Ba2Ag2PbBi2Te4 (space group P-3m1) by r²SCAN+rVV10 -> formation energy -0.8 eV per atom
bismuth oxide (Bi2O3) (space group I213) by r2SCAN meta-GGA -> formation energy -1.0 eV per atom [measured: Bi2O3 (P21/c): formation enthalpy = -138 kcal/mol (298 K)]
SbSe2 (space group C2/m) by r²SCAN+rVV10 -> formation energy -0.2 eV per atom
Ca10Ti3O16 (space group R-3m), no spin by r2SCAN meta-GGA -> formation energy -3.3 eV per atom
CuMg4V2O10 (space group C2/m) by HSE06 hybrid DFT -> formation energy -2.4 eV per atom
SrSn2 (space group P-3m1) by r2SCAN meta-GGA -> formation energy -0.6 eV per atom
HfTaFe4 (space group F-43m) by r2SCAN meta-GGA -> formation energy -0.2 eV per atom
CuSeS3 (space group P1) by r²SCAN+rVV10 -> formation energy 0.0 eV per atom
vanadium(III) oxybromide (VOBr) (space group Pmmn) by r²SCAN+rVV10 -> formation energy -2.0 eV per atom
Gd3TiO6 (space group R3) by r²SCAN+U -> formation energy -3.6 eV per atom
PtAu2O5 (space group P-1) by r2SCAN meta-GGA -> formation energy -0.2 eV per atom
Cu2ZnAs2S3 (space group Amm2) by r2SCAN meta-GGA -> formation energy -0.3 eV per atom
ZrFe5Ge (space group Pmma) by r2SCAN meta-GGA -> formation energy -0.2 eV per atom
Fe2Be15B2 (space group R-3m) by r2SCAN meta-GGA -> formation energy -0.1 eV per atom
TiCo3B2 (space group R-3m) by r2SCAN meta-GGA -> formation energy -0.4 eV per atom
MgZrSe3 (space group P63/mmc) by r²SCAN+rVV10 -> formation energy -1.3 eV per atom